compound & symmetry & system & functional & result \\
\hline
LaLuAl₂O₆ & R32 & - & LDA & formation energy per atom -3.64 eV per atom \\
CaLaFe₄Pb₄ & P4/mmm & - & PBEsol+SOC & density of electronic states g(E) within roughly 0.2 eV on either side of the Fermi level 0.793 states/eV per atom; largest local spin magnetic moment μ_spin 2.727 μB; maximum absolute m_orb over all atomic sites 0.143 μB \\
ordered Mg₀.₂₅Hg₀.₇₅S₀.₂₅Te₀.₇₅ & Amm2 & - & r2SCAN & mean atomic volume 32.6 Å^3/atom \\
CoNi & R-3m & - & optB86b-vdW & formation energy per atom 0.01 eV per atom \\
CaO₆I₂ & C2/c & - & HSE06 & theoretical direct band gap 4.783 eV \\
Ni₄Cu₃Zn & I4/mmm & -0.8% biaxial strain in the (100) plane & PBEsol & total energy per atom referenced to zero strain 1.736 meV per atom; average in-plane stress (tensile positive) -3.132 GPa \\
Mg₂Y₆N & Fm-3m & -0.8% biaxial strain in the (001) plane & HSE06 & mean atomic volume 26.6 Å^3/atom \\
V₂CrFe & Fm-3m & - & HSE06 & formation energy per atom 0.28 eV per atom \\
Al₆PAs₅ & R3 & - & LC-ωPBE & theoretical direct band gap 7.267 eV \\
Fe₂Co₇Pt₃ & Cm & - & HSE12s & magnetic moment per atom 1.82 μB per atom \\
Rh2Co & C2/m & +1.5% uniaxial strain along [010], other dimensions held & PBEsol+DMFT & largest local d moment surviving at long times in the paramagnet 1.012 μB; max. instantaneous d moment 1.750 μB; quasiparticle mass enhancement 1/Z 1.957 \\
Eu2CdAsSb & Cmc21 & - & PET-OMat-S (machine-learned potential) & polycrystalline shear modulus in the Voigt-Reuss-Hill approximation 20.37 GPa; Young's modulus E in the Hill approximation 51.90 GPa; Poisson's ratio (Hill) 0.274; isotropic aggregate V_P 3.108 km s⁻¹; speed of sound (shear waves, polycrystal) 1.734 km s⁻¹; Debye characteristic temperature from elastic data 184.9 K \\